Simulation summary

SiC (carborundum) (space group No. 216), P on C's site at the perfect screw dislocation, Burgers vector 1/2⟨110⟩, line along ⟨110⟩, core structure: glide set, reconstructed with a double period, one defect per 12.3 Å of line
functional: dielectric-dependent r2SCAN hybrid on r2SCAN geometries
remark: the same calculation in r2SCAN missed its lab check in Si
defect–dislocation binding energy for q = +1, positive for attraction: 1.46 eV

a single Mg adatom on bare InAs(110)
functional: GGA-PBEsol
remark: the same calculation in r2SCAN+rVV10 missed its lab check on barriers; the adatom is metastable, as it's lower once it enters or rearranges the surface
minimum activation energy for surface diffusion by hopping: 0.650 eV
activation energy for adatom hopping in the second easiest direction: 1.071 eV

amorphous In-Ga-Zn oxide (In:Ga:Zn = 2:1:3), H atom (of a hydroxyl; nearest O at 1.037 and 1.49 Å; its O has Zn at 2.06 Å (which has 4 O), In at 2.08 Å (5 O), Zn at 2.14 Å (5 O)) at interstitial H (charge +1; as a hydroxyl; nearest metals In at 2.4 Å, Zn at 2.4 Å, Zn at 2.5 Å, Zn at 2.6 Å and Zn at 2.7 Å)
functional: HSE06 on r2SCAN geometries
remark: such values missed their lab check, which had only other elements; a learned potential made the glass
²H C_Q: 0.121 MHz
quadrupolar asymmetry parameter η$_Q$: 0.14

amorphous InGaZnO$_4$ with a low mass density of 5.24 g cm⁻³, Ga atom (with a share of the trapped electrons; neighbours O at 1.87, 1.89 and 1.92 Å; nearest metal Zn at 2.35 Å; 3.46 Å from the defect) at interstitial H (charge -1; as a hydroxyl; nearest metals Zn at 2.6 Å, In at 2.7 Å, Ga at 3.4 Å, Ga at 3.5 Å and Zn at 3.6 Å)
functional: r2SCAN ΔSCF
remark: not checked against measurements; a learned potential made the glass; metals trap two of the electrons, and in HSE06 such forms are almost never as stable as charge +1; includes a lasting rearrangement of the glass; without the cell's charged background, about 0.2 eV higher per unit of positive charge
Ga 2p chemical shift in binding energy, referenced to the average of all Ga sites in the defect-free film: -0.43 eV

SnF$_4$ (001), reaction Sn* + 4 F* + 2 CH3COOH(g) → Sn vacancy + SnF2(CH3COO)2(g) + 2 HF(g) at a top Sn atom (originally bonded to 6 F), surface area of 1.65 nm² per cell
functional: HSE06-D3(BJ)//r2SCAN+rVV10
remark: r2SCAN+rVV10 missed its lab check on which materials etch
overall reaction energy, normalized per atom removed: 3.40 eV

c-boron nitride, V$_{B}$-C$_{B}$ associate, charge 0, spin 1, about Cs symmetry, nucleus: B with 4 N at 1.51 to 1.60 Å, 4.01 Å from the atom with the most spin, mean of 2 alike
functional: HSE06 hybrid DFT
remark: in a test radical the isotropic part was over 25% off the all-electron value
A(¹¹B) principal value (smallest in magnitude): -4.89 MHz
intermediate-magnitude principal value of the ¹¹B hyperfine tensor: -8.81 MHz
largest-magnitude principal value of the ¹¹B hyperfine tensor: -9.58 MHz
core-polarization contribution to the ¹¹B isotropic hyperfine coupling constant: 0.68 MHz

reaction MoCl* → Mo* + Cl* on Si-terminated Mo$_3$Si(110) precovered with 5.9 O per nm², in-plane cell area 1.35 nm²
functional: rev-vdW-DF2
remark: this method missed its lab check on clean surfaces' barriers; the layer rearranges into a higher form than its reference, and a lower one may exist; the barrier may be too high, as the path starts above the reactants' lowest state
E$_a$,rev (from separately adsorbed products): 0.40 eV

amorphous Ga-Zn oxide (Ga:Zn = 5:1), O atom (bonded to 2 Ga; to 3 Ga without the defect; 3.76 Å from the defect) at interstitial H (charge -1; as a hydroxyl; nearest metals Ga at 2.4 Å, Ga at 2.5 Å, Ga at 2.8 Å, Ga at 3.0 Å and Ga at 3.2 Å)
functional: HSE06 on r2SCAN geometries
remark: such values missed their lab check; a learned potential made the glass; metals trap two of the electrons; includes a lasting rearrangement of the glass
electric quadrupole coupling constant C_Q of the O-17 nucleus: -6.05 MHz

aqueous oxidation of the Si-Si bond of Si(OH)-Si at a corner of a ten-atom cage cut from silicon and capped with H, as on a (111) face (a cluster model of silicon) by peracetic acid with HF, microsolvated by 3 additional waters, 1 M etchant with its components preassociated, oxidation via a stepwise route
functional: ωB97M-V/SMD//B3LYP-D4
remark: this method missed its lab check
activation free energy at 25 °C (largest rise from the reactants or any earlier minimum): 88.1 kJ/mol
log10 k (Eyring, per bond, k in s⁻¹, 25 °C, 1 M preassociated etchant): -2.6

second transition state in the aqueous cleavage of the Si-N bond of Si(NH2)F2-N(SiH3)2 (a cluster model of silicon nitride) by two HF, 3 further explicit waters, etchant at 1 mol/L, its parts already together, associative path; at this point: Si-F forms and H transfer
functional: ωB97M-V/SMD//B3LYP-D4
Wiberg bond order between the central Si and the leaving N: 0.71
charge of the central Si in Knizia's intrinsic atomic orbital scheme: 1.94 e
leaving-nitrogen IAO charge: -1.34 e
Wiberg index of the developing Si···F bond: 0.08

additional yttrium atom in the amorphous Zr$_2$Al$_2$O$_7$ matrix, midgap Fermi level
functional: HSE06 on r2SCAN geometries
remark: not checked against measurements; a learned potential made the glass
lowest-energy charge state: 3 e

GaAs (gallium monoarsenide) (space group No. 216), Ga vacancy at the Ga core of the Frank partial of vacancy type, partial with b = 1/3⟨111⟩ bounding a (111) stacking fault, ξ ∥ ⟨110⟩, lowest-energy core of those found, 1 defect per 16.0 Å of line length
functional: HSE06 on r2SCAN geometries
remark: the same calculation in r2SCAN missed its lab check in Si; includes the potential of a charged line, which depends on the cell; may include the metastable core's own relaxation
binding energy to the dislocation (positive = attractive) for a mid-gap Fermi level, charge state -1 at the core and -2 in the bulk: 2.90 eV
defect–dislocation binding energy for q = +1, positive for attraction: 2.87 eV
defect–dislocation binding energy for q = -1, positive for attraction: 3.18 eV